First-principles data

According to r2SCAN+U, scaled to measurement, orthorhombic perovskite caesium calcium iodide (ion: Mn2+) has a r2SCAN+U-derived photon energy of Mn(II) emission of 2.19 eV.